First-principles data

[rev-vdW-DF2//r²SCAN+rVV10] α-cristobalite SiO2(101) surface with 4.9 OCH3 groups per nm², etch step (*O)3Si(OCH3) + HF(g) + HF(g) → (*O)2SiF(OCH3) + *OH + HF(g) (HF breaking the Si-O back bond, with a second HF as the proton's relay), in-plane cell area of 1.63 nm² (remark: r2SCAN+rVV10 missed its lab check on barriers; a better way to the gas may need less): overall activation energy (maximum energy rise from any state to any later state, desorption included) = 1.44 eV
[HSE06-D3(BJ)//r²SCAN+rVV10] amorphous HfO2 with 6.7 F per nm², ligand transfer F* + AlCl(CH3)2 → CH3* + AlFCl(CH3), which hands CH3 to a top Hf atom (originally bonded to 5 F and 1 O), 1.19 nm² cell (remark: r2SCAN+rVV10 missed its lab check on barriers; a more strongly bound state lies off this path; one patch of a glass that a learned potential made; the barrier may be largely the molecule's release from another site; the surface is metastable, as it has a lower form): overall energy barrier, desorption included (largest energy rise from any state to any later state) = 2.38 eV
[rev-vdW-DF2//r²SCAN+rVV10] SnF4 surface with (001) orientation, ligand transfer F* + Hhfac → hfac* + HF, which hands hfac to a top Sn atom (originally bonded to 6 F), cell area 1.65 nm² (remark: r2SCAN+rVV10 missed its lab check on barriers; a higher saddle may lie on the way; a more strongly bound state lies off this path): overall energy barrier, desorption included (largest energy rise from any state to any later state) = 0.78 eV
[BEEF-vdW on rescaled rev-vdW-DF2 geometries] inward diffusion of B at the Ru(10-10) surface, 1.4 B atoms/nm², from its most stable site up to 2.15 Å deep to that 2.15 to 4.3 Å deep (remark: not checked against measurements; a host atom moved far off its site): ZPE-uncorrected overall barrier = 2.42 eV
[r²SCAN+rVV10 on rescaled rev-vdW-DF2 geometries] inward diffusion of S at the Si-terminated NbSi2(10-12) surface, 1.0 S atoms/nm², from its most stable site on the surface to that up to 2.15 Å deep (remark: not checked against measurements; a lower route may have been missed; the saddle leads to a state with a displaced host atom): ZPE-uncorrected overall barrier = 5.59 eV
[RPBE on rescaled rev-vdW-DF2 geometries] O in-diffusion at Al/Ru-terminated RuAl(110), θ_O = 1.3 atoms/nm², lowest surface minimum → lowest subsurface minimum ≤ 2.15 Å deep (remark: not checked against measurements): ZPE-uncorrected overall barrier = 2.33 eV
[rev-vdW-DF2//r²SCAN+rVV10] hydroxylated monoclinic ZrO2(-111), with 4.5 bridging OH per nm², reaction O-H* + SiH2(NEt2)2 → O-SiH2(NEt2)* + HNEt2 (first ligand exchange), 1.33 nm² cell (remark: r2SCAN+rVV10 missed its lab check on barriers; a higher saddle may lie on the way; the path ends above the lowest product, and the step's own rise may be far lower): overall activation energy, largest rise from any state to a later one, with desorption included = 1.10 eV
[RPBE on rescaled rev-vdW-DF2 geometries] diffusion of subsurface O toward the Al/Ir-terminated IrAl(110) surface, adsorbed oxygen at 5.9 atoms per nm² (3 per cell), only the most loosely bound atom below the surface, moving from its most favorable site between 2.15 and 4.3 Å deep to the most favorable one at most 2.15 Å deep (remark: not checked against measurements; a whole plane shifted sideways, so it may depend on the slab's size; the saddle leads to a state with another adatom moved): ZPE-uncorrected overall barrier = 0.62 eV
[rev-vdW-DF2] F in-diffusion at Si/Ti-terminated Ti5Si3(0001), θ_F = 2.1 atoms/nm², lowest surface minimum → lowest subsurface minimum ≤ 2.15 Å deep (remark: not checked against measurements; not fully relaxed): ZPE-uncorrected overall barrier = 1.93 eV, shift in activation energy due to zero-point vibrations = 0 eV, pre-exp. factor (300 °C) = 4e+12 s⁻¹
[ωB97M-V//r²SCAN+rVV10] surface-fluorinated β-Ga2O3(010), 11.6 F nm⁻², ligand transfer F* + CH3COCl → Cl* + CH3COF, which hands Cl to a top Ga atom (originally bonded to 3 F and 2 O), cell area 1.37 nm² (remark: r2SCAN+rVV10 missed its lab check on barriers; a lower path may exist; a more strongly bound state lies off this path; the barrier may be largely the molecule's release from another site; the ligand ends on another atom; the saddle covers only part of the step; the surface is metastable, as it has a lower form): overall energy barrier, desorption included (largest energy rise from any state to any later state) = 0.60 eV
[HSE06-D3(BJ)//r²SCAN+rVV10] sixfold-coordinated site on ScF3(100), ligand transfer F* + SiCl4 → Cl* + SiFCl3, which hands Cl to a top Sc atom (originally bonded to 6 F), cell area 1.62 nm² (remark: r2SCAN+rVV10 missed its lab check on barriers; a more strongly bound state lies off this path): overall energy barrier, desorption included (largest energy rise from any state to any later state) = 0.67 eV
[r²SCAN+rVV10] clean ZnS(110) in the B3 (zinc-blende) structure, etch step *Zn + *SH + HCl(g) → *Zn-Cl + H2S(g) (HCl turning SH into H2S; once the site has reacted with 1 HCl), cell area 1.22 nm² (remark: not checked against measurements; a barrierless path may exist; a better way to the gas may need less; a higher saddle may lie on the way): overall energy barrier, desorption included (largest energy rise from any state to any later state) = 1.00 eV
[HSE06-D3(BJ)//r²SCAN+rVV10] germanium (100) surface in the 2×1 reconstruction with one hydrogen atom at each end of every dimer, etch step (*Ge)2(*GeH)GeH + Br(g) → (*Ge)2(*GeH)Ge• + HBr(g) (Br• taking H), in-plane cell area of 1.28 nm² (remark: this method missed its lab check on barriers; no saddle was found; semilocal DFT tends to lower or remove radicals' barriers; the barrier from the intact adsorbed state is unknown; the path is probably at a poor site): overall activation energy (maximum energy rise from any state to any later state, desorption included) = 0.34 eV
[r²SCAN+rVV10] θ-TaN(0001), with a full layer of NH in the places of the next N, reaction N-H* + Ta(NtBu)(NEtMe)3 → N-Ta(NtBu)(NEtMe)2* + HNEtMe (first ligand exchange), surface supercell of 0.89 nm² (remark: this method missed its lab check on barriers; a higher saddle may lie on the way; crowded by its periodic images; includes a rearrangement after desorption; its electronic state is in doubt): overall activation energy, largest rise from any state to a later one, with desorption included = 1.19 eV
[rev-vdW-DF2//r²SCAN+rVV10] Si(100) (2×1) surface with two H per dimer, one on each dimer atom, reaction Si-H* + Mn(iPr-amd)2 → Si-Mn(iPr-amd)* + HiPr-amd (ligand exchange on a hydrogen-ended surface; iPr-amd = N,N'-diisopropylacetamidinato), surface supercell of 1.18 nm² (remark: not checked against measurements): overall activation energy, largest rise from any state to a later one, with desorption included = 1.48 eV
[rev-vdW-DF2] outward diffusion of H at the Si-terminated TaSi2(10-12) surface, the most weakly bound atom of an adsorbed layer of 9.8 H atoms/nm² (10 per cell), with the others left on the surface, from its most stable site up to 2.15 Å deep to that on the surface (remark: not checked against measurements; metastable, as a structure with another adatom moved lies lower): ZPE-uncorrected overall barrier = 0.24 eV, shift in activation energy due to zero-point vibrations = -0.04 eV, pre-exp. factor (300 °C) = 9.4e+12 s⁻¹